| crystal | system | theory | remark | reaction energy of ligand uptake [eV] |
|---|---|---|---|---|
| GaN(0001) with Cl at three quarters of a monolayer relative to the top Ga layer | reaction Ga(CH3COO)* + Cl* + CH3COOH(g) → Ga(CH3COO)2* + HCl(g) at a top Ga atom (originally bonded to 3 N and 2 Cl), A = 1.05 nm² per surface cell | rev-vdW-DF2//r²SCAN+rVV10 | not checked against measurements; a state may be metastable; the polar slab has an unscreened field | 2.99 |